Within r²SCAN+rVV10, AcSBr (P63mc) is found to have a ρ of 5.78 g/cm³ and an energy of cohesion of 5.25 eV atom⁻¹.